Zn$_2$Pd$_8$P (P4/mmm, no. 123) by PBEsol → density of states within about 0.4 eV of the Fermi level 0.684 states/eV per atom
Hf$_3$Si$_2$ (P4/mbm, no. 127), Li incorporated on the Si sublattice ($\mathrm{Li_{Si}}$), 1 in 12 by vdW-DF-cx → density of states within about 0.4 eV of the Fermi level 0.716 states/eV per atom
Ni$_2$Pd$_3$Co$_{11}$ (Pm, no. 6), neutral Ni vacancy ($\mathrm{V_{Ni}}$) (next to 10 Co, 1 Ni and 1 Pd), 32-atom cell by BEEF-vdW → density of states within about 0.4 eV of the Fermi level 1.036 states/eV per atom, spin polarisation near the Fermi level -71.22 %, net spin moment of the cell 41.71 μB, largest spin moment on one atom 1.854 μB
SnInAu$_2$Cd$_2$ (P-4m2, no. 115) by r2SCAN → density of states within about 0.4 eV of the Fermi level 0.341 states/eV per atom